YRh3Si2 (Imma) / r²SCAN / work of adhesion to MgO(001) by r2SCAN 0.51 J/m² / wetting ratio with MgO(001) by r2SCAN 0.13
PdAs2 (Pa-3), partner: MgO(001), face: (1 0 0) / r²SCAN / work of adhesion to MgO(001) by r2SCAN 0.19 J/m² / wetting ratio with MgO(001) by r2SCAN 0.11 / energy of the interface with MgO(001) by r2SCAN 1.79 J/m²
B2 RuGa / r²SCAN / work of adhesion to MgO(001) by r2SCAN 1.98 J/m² / wetting ratio with MgO(001) by r2SCAN 0.39
Co (Fm-3m), partner: MgO(001), face: (1 0 0) / r²SCAN / work of adhesion to MgO(001) by r2SCAN 0.50 J/m²
rocksalt YBi / r²SCAN / work of adhesion to MgO(001) by r2SCAN 0.32 J/m²
HfMoTc2 (Fm-3m) / r²SCAN / work of adhesion to MgO(001) by r2SCAN 0.73 J/m²
CsCl-type RhGa / r²SCAN / work of adhesion to MgO(001) by r2SCAN 0.74 J/m² / energy of the interface with MgO(001) by r2SCAN 1.90 J/m² / wetting ratio with MgO(001) by r2SCAN 0.24
Ag4Cd3Sn (Pmma) / r²SCAN / work of adhesion to MgO(001) by r2SCAN 0.30 J/m² / wetting ratio with MgO(001) by r2SCAN 0.21